r2SCAN+rVV10 run on TiRu(100) on a TiN(100) substrate finished: work of separation W_sep = 4.82 J/m2, shortest interfacial contact distance = 2.06 Å, CPD = 1.12 eV
r2SCAN+rVV10 run on WN(0001) on a Ba3P2O8(0001) substrate (remark: this method failed a lab check: work of separation) finished: work of separation W_sep = 0.712 J/m2